monoclinic Rb2Al2Se3S (Pm, No. 6) by HSE06 → energy of mixing from RbAlS2 and RbAlSe2 in the Ama2 structure -0.915 meV/atom
monoclinic Rb2Al2SeS3 (Pm, No. 6) by HSE06 → energy of mixing from RbAlS2 and RbAlSe2 in the Ama2 structure -1.225 meV/atom